Computed values

r2SCAN+rVV10 gives SrYAgTe₂S (space group Cmcm, orthorhombic) (absolute temperature 600 K) a lattice thermal conductivity κ_L in the a direction of 1.1 W/m-K, a κ_L,b of 0.75 W/m-K and a lattice thermal conductivity along the c axis of 0.79 W/m-K.
r2SCAN gives the vanadium cobalt arsenide VCoAs (space group Pnma, orthorhombic) a root-mean-square displacement of V along one axis at 0 K of 0.041 Å, a root-mean-square displacement of Co along one axis at 0 K of 0.037 Å and a root-mean-square displacement of As along one axis at 0 K of 0.034 Å.